{"compound": "third transition state (TS3) in the aqueous H2O2 oxidation of the Ga-P bond of the Ga(OH)2(H2O)-PH2 cluster model of GaP", "system": "3 further explicit waters, etchant at 1 mol/L, multistep oxidation; at this point: P-O forms, Ga-P breaks, O-O breaks and H transfer", "method": "ωB97M-V/SMD//B3LYP-D4", "remark": "probably too high, as this functional overestimates saddles with a long O-O bond", "Wiberg bond index of the Ga–P bond to the leaving group": 0.22, "IAO net charge q(Ga) of the central atom [e]": 1.31, "IAO charge q(P) of the leaving atom [e]": 0.37}